We ran RPBE on rescaled r2SCAN geometries on O migration by the interstitial mechanism in Ti5Si3 (P63/mcm) (remark: not checked against measurements) and found that its migration barrier for diffusion in three dimensions (without zero-point energy) is 4.34 eV and its migration barrier for diffusion in three dimensions (with zero-point energy from r2SCAN) is 4.33 eV.

When the gas-phase dissociative ionization e⁻ + SiF(OEt) → Si(OEt) + F⁺ + 2 e⁻ is calculated with ωB97M-V//ωB97X-D3(BJ) (remark: not checked against measurements), the thermochemical threshold energy at 0 K is 24.01 eV.

When interstitial Zn in FeSi-type RuSi (P213) is calculated with HSE (remark: a lower state may be missing; a further charge may be stable; this method missed its lab check), the highest stable charge is 2 e and the lowest stable charge is 0.00 e.

We ran r²SCAN on the recoil ejection of O(CH3) from the surface of α-cristobalite SiO2(101) with 4.9 OCH3 per nm² (surface-normal impulse toward the vacuum on all of O(CH3), linked to the slab by 1 O–Si bond, its O located 1.83 Å below the uppermost atom, 1.63 nm² cell at 0 K) (remark: not checked against measurements) and found that its frozen-atom removal energy (to take neutral O(CH3) far away with every atom frozen) is 5.42 eV.

We ran HSE on Mg-site Zr in B1 MgO (charge-state-specific ground-state geometry) (remark: the supercell may bias an open shell's anisotropy; not checked against measurements) and found that its slope of the formation energy with tensile biaxial strain in the (001) plane (charge +1, Fermi level at the valence band top, minimum over orientations) is -164 meV/%, its slope of the formation energy with tensile biaxial strain in the (001) plane (charge +1, Fermi level at the valence band top, maximum over orientations) is -116 meV/%, its slope of the formation energy with tensile strain under uniaxial stress along [110] (charge +1, Fermi level at the valence band top, minimum over orientations) is -78 meV/% and its slope of the formation energy with tensile strain under uniaxial stress along [110] (charge +1, Fermi level at the valence band top, maximum over orientations) is -55 meV/%.

We ran rev-vdW-DF2//r2SCAN+rVV10 on the etch reaction PdCl2(s) + NH3(g) → PdCl2(NH3)(g) of bulk crystalline PdCl2 (Pnnm) (remark: only r2SCAN+rVV10 has a lab check's verdict) and found that its overall reaction energy per atom removed is 1.10 eV.

We ran B2GP-PLYP-D3(BJ)//ωB97X-D3(BJ) on the gas-phase dissociative ionization e⁻ + ZnEt(tBu) → Zn(tBu) + C2H5⁺ + 2 e⁻ (remark: not checked against measurements) and found that its thermochemical threshold energy at 0 K is 10.70 eV.

When a Zr interstitial in Al3Zr4 (P6/mmm) (after kicking one aluminum atom out of its site) is calculated with r2SCAN + dilute-defect thermodynamics (remark: not checked against measurements), the effective formation energy at low temperature (stoichiometric crystal) is 5.03 eV.

When gaseous BCl (name: boron monochloride) is calculated with ωB97M-V//ωB97X-D3(BJ), the vertical ionization energy is 10.15 eV and the adiabatic ionization energy is 9.94 eV.

We ran PBEsol ΔSCF on r2SCAN+rVV10 geometries on a Cl atom (in Cl4Mo; bonded to Mo, and to Ni of the surface) of reacted MoCl5 (split into Cl4Mo (on Ni and Si) and Cl (on Si)) on clean (010) face of orthorhombic NiSi (Pnma, shortest axis b) (adsorbate coverage of 0.89 per nm²) (remark: its lab check passed, but had no case like this; the thin slab distorts; the surface is metastable, as it has a lower form; other products may be lower) and found that its core-level Cl 2p3/2 binding energy (from the Fermi level, calibrated to one measured line) is 198.43 eV.

When dissociative electron ionisation of an isolated GeBr2I molecule into GeBrI⁺, atomic bromine and 2 outgoing electrons is calculated with PBE0-D3(BJ)//ωB97X-D3(BJ) (remark: not checked against measurements), the thermochemical threshold energy at 0 K is 10.87 eV.

We ran r2SCAN+rVV10 on the reaction Ru(chd)(CO)3 → C9H7O3Ru* + H* (by C-H scission; Ru(chd)(CO)3 = tricarbonyl(1,3-cyclohexadiene)ruthenium) at a full inhibitor layer of butylphosphonic acid (bound by BuPO3H2 → PC4H10O3* + ½ H2; 5.7 per nm²), less one molecule per cell, on clean Ru(0001) (surface cell area 1.57 nm²) (remark: the reference layer relaxed to a lower form) and found that its Bader charge of the reacting C atom at the transition state is -0.10 e and its Bader charge of the reacting H atom at the transition state is -0.10 e.

We ran HSE06 on r2SCAN+rVV10 geometries on a freestanding HfO2 membrane with (100) faces and 6 cation layers, derived from the polar oIII polymorph (Pca2_1) (ε_biaxial = -1.5%, bare slab, polar axis ∥ [001]) (remark: this method missed its lab check; the k-mesh can miss a band edge) and found that its ionisation energy (from the bulk band edge, mean of both faces) is 8.90 eV.

When the reaction 2 Al(CH3CH(CH2)CH3)3(g) + Ni(Me-amd)2(g) → Ni(s) + 2 Al(CH3CH(CH2)CH3)2(Me-amd)(g) + 2 CH3C(CH2)CH3(g) + H2(g) (Me-amd: N,N'-dimethylacetamidinate) is calculated with CCSD(T) with measured sublimation enthalpies, the reaction enthalpy at 298 K is -2.50 eV.

When gaseous Ta(NtBu)H2 (name: (tert-butylimido)dihydridotantalum) is calculated with CCSD(T)//ωB97X-D3(BJ) (remark: not checked against measurements; a ground state's spin is unsure), the adiabatic electron affinity is 0.84 eV and the anion vertical detachment energy is 1.08 eV.

We ran optB88-vdW//rev-vdW-DF2 on the cyclic adsorbate cyclo[CH(CH2CH3)CH2CH2CH2CH2] on a Mo(110) slab (remark: the same calculation in rev-vdW-DF2 missed its lab check) and found that its adsorption energy (negative if bound) is -0.87 eV and its formation energy (against CH4(g) and H2(g)) is 3.79 eV.

When a shorted capacitor of tetragonal (P4mm) KNbO3 (001) between TiC(001) electrodes (16 cation planes thick, ending in NbO2 below and KO above, rock-salt TiC strained to fit the film, abrupt single-domain model, polarized toward the top interface, planes counted from the interface that the polarization points away from) is calculated with r2SCAN+rVV10 (remark: not checked against measurements; the electrode is strained by up to 8.1%), the out-of-plane polar cation-anion offset in cation plane 13 is 0.08 Å, the out-of-plane polar cation-anion offset in cation plane 14 is 0.03 Å, the out-of-plane polar cation-anion offset in cation plane 15 is 0.06 Å and the out-of-plane polar cation-anion offset in cation plane 16 is -0.13 Å.

We ran HSE06 on r2SCAN+rVV10 geometries on 2H-WSe2 (P63/mmc) with P on 6.25% of the Se sites (2.0×10²¹ cm⁻³) (bulk layered crystal, periodic array of neutral dopants, at the undoped r2SCAN+rVV10 lattice, no spin-orbit coupling) (remark: this method missed its lab check) and found that its calculated change in the band gap on doping (between the host-like band edges) is -0.395 eV.

When the reaction ScCl3* → ScCl2* + Cl* on Al/Sc-terminated Al3Sc(111) precovered with 16.4 Al per nm² (1.16 nm² cell) is calculated with harmonic transition-state theory on RPBE//rev-vdW-DF2 (remark: the barrier may be too high, as the path starts above the reactants' lowest state; the surface itself rearranges; the layer rearranges into a lower form than its reference; may be too fast, as any rise to the separated fragments isn't counted), the log10 of the reaction probability per collision from the gas (300 °C) is 0.0.

We ran HSE on In-site W complexed with a missing Ga atom in GaInO4Zn (P2/m) (Ga and Zn ordered in rows, charge +2, spin 1, on the In site with 6 O at a mean 2.19 Å, about C1 symmetry, nucleus: Zn with 4 O at 1.92 to 2.00 Å, 4.09 Å from the atom with the most spin) and found that its net spin on the atom (in its Voronoi cell) is 0.017 electrons, its net s spin on the atom (in its PAW sphere) is -0.007 electrons, its net p spin on the atom (in its PAW sphere) is -0.006 electrons and its net d spin on the atom (in its PAW sphere) is 0.029 electrons.

When O interstitial in a TaN(001)/amorphous Al2O3/TaN(001) stack with 4.8 additional O per nm² (2.0 Å from the outermost atomic plane of the electrode at interface 2, 8.0×10¹³ cm⁻²) is calculated with LAK (remark: one site in one model; the defect moves or rebonds away from this site; includes a wider rearrangement of the stack; not checked against measurements), the formation energy at the electrode's Fermi level (against O2 molecules) is -3.13 eV.

When one Ne atom in silicon (amorphous, hydrogenated, 10 at.% H, cell formula H12Si108) (migration bottleneck of one amorphous cell, 9 Si in the ring, nearest atom of the unperturbed glass 2.25 Å from the centre, shortest contact Ne···Si = 2.47 Å) is calculated with r2SCAN+rVV10 (remark: a learned potential made the glass), the length of the hop over the barrier is 4.4 Å, the largest net move of an atom of the glass in the hop over the barrier is 0.5 Å, the barrier of that single hop from its shallower side (at coarser settings) is 0.17 eV and the barrier of that single hop from its deeper side (at coarser settings) is 2.69 eV.

When an isolated pair of neutral B and Br atoms (lowest electronic state found, the interaction energy over the bare nuclei's repulsion) is calculated with scalar-relativistic r2SCAN (remark: not checked against measurements), the screening function (0.125 Å apart) is 0.415, the screening function (0.15 Å apart) is 0.359, the screening function (0.2 Å apart) is 0.274, the screening function (0.25 Å apart) is 0.217, the screening function (0.3 Å apart) is 0.178 and the screening function (0.35 Å apart) is 0.147.

We ran r2SCAN+rVV10 on Y-doped ferroelectric ZrO2 (Pca21, 12.5% cation substitution, 3.12% of O sites vacant for charge compensation) with dopants filling adjacent (001) cation planes one after another (zero stress, Zr28Y4O62 supercell, single domain, axis 1 ∥ long axis, axis 3 ∥ P (fluorite reference)) (remark: not checked against measurements; the polar phase is strongly distorted; functionals disagree widely) and found that its piezoelectric constant e33 is 0.82 C/m².

We ran PBE0-D3(BJ)//ωB97X-D3(BJ) on the gas-phase dissociative electron attachment e⁻ + AlH2(NEtMe2) → AlH2⁻ + NEtMe2 (remark: not checked against measurements) and found that its thermochemical threshold energy at 0 K is 0.20 eV.

When originally adsorbate-free amorphous Al2O3 following an uptake of 9.9 HCl per nm² (1.11 nm² supercell) is calculated with r2SCAN+rVV10 (remark: a rebuilt layer, which a real surface needn't reach; one patch of a glass that a learned potential made), the number of broken back bonds in the cell is 16.

When the reaction NH2(surface) + 1/2 F2(g) → F(surface) + 1/2 N2(g) + H2(g) on slab of GaN(0001) passivated with NH2 on ¾ of its uppermost Ga atoms and NH3 on the remaining ¼, after one-for-one replacement of NH2 by F to a coverage of 5.7 F/nm² (1.05 nm² supercell) is calculated with r2SCAN+rVV10 (remark: not checked against measurements; the polar slab has an unscreened field), the mean reaction energy (from zero up to this coverage) is -2.83 eV.

We ran r2SCAN-D4//rev-vdW-DF2 on solid Zn(tmeda)(C3H9SiTe)2 (C3H9SiTe has SMILES C[Si](C)(C)[Te-]) (ordered model of a disordered molecular solid, P21/c symmetry, primitive-cell Z = 4) (remark: the same calculation in rev-vdW-DF2 missed its lab check on differences between like compounds) and found that its static sublimation energy (no vibrations) is 127.9 kJ/mol, its sublimation enthalpy at 298 K (estimated as the static energy minus 2RT) is 122.9 kJ/mol and its D4 dispersion part of the static sublimation energy is 76.1 kJ/mol.

We ran r²SCAN on an O atom (neighbours In at 2.06 Å (which has 6 O), In at 2.09 Å (5 O), In at 2.09 Å (5 O); 2.43 Å from the defect) at an O vacancy holding two H (charge 0; as two H on metals; the missing O was bonded to 4 In; nearest metals In at 1.8 Å, In at 2.4 Å, In at 2.5 Å, In at 3.1 Å and In at 3.7 Å) in non-crystalline In2O3 (remark: not checked against measurements; a learned potential made the glass; with the core hole its sign may differ) and found that its initial-state O 1s binding-energy shift (relative to its element's mean in the defect-free film) is -0.13 eV and its initial-state O 1s binding-energy shift (relative to the same atom without the defect) is -0.61 eV.

We ran r2SCAN+rVV10 on one Zr atom on free-standing monolayer 1H-MoS2 with two neighbouring empty S columns (remark: this method missed its lab check; a lower state that displaces an atom of the sheet isn't counted) and found that its binding energy (at its deepest site, against the free atom, positive if bound) is 6.79 eV, its energy relative to bulk Zr (at its deepest site) is -0.83 eV and its energy relative to an adatom on the pristine sheet (at its deepest site) is -3.83 eV.

When the hcp Ru(0001) / 6 atomic planes of rock-salt TiN(001) / hcp Ru(0001) junction (listed from the bottom up, matched at 16:11:16 surface cells, strained by up to 2.1%, each crystal's close-packed rows turned from the last one's by 4° then 4°) is calculated with r²SCAN (remark: an idealized interface; a lower structure may exist), the interlayer spacing (between the lower Ru and the TiN) is 2.24 Å, the shortest Ru-N distance (between the lower Ru and the TiN) is 2.16 Å and the shortest Ru-Ti distance (between the lower Ru and the TiN) is 2.42 Å.

We ran PBEsol (partly with r2SCAN force constants) + T-matrix and Boltzmann transport on Si-site Fe in beta-N4Si3 (q = -1, S = 5/2, without phonon–carrier scattering, n_def = 1×10²⁰ cm⁻³) (remark: the same calculation in r2SCAN missed its lab check on dopants that give free carriers; the defect's scattering is probably a little low; leaves out scattering by the defect's spin or reorientation; this method makes the pure crystal's conductivity far too high) and found that its mean phonon-defect scattering rate (2 THz) is 1.0 ns⁻¹, its mean phonon-defect scattering rate (3 THz) is 12 ns⁻¹, its mean phonon-defect scattering rate (4 THz) is 38 ns⁻¹, its mean phonon-defect scattering rate (6 THz) is 180 ns⁻¹, its mean phonon-defect scattering rate (8 THz) is 150 ns⁻¹ and its mean phonon-defect scattering rate (12 THz) is 110 ns⁻¹.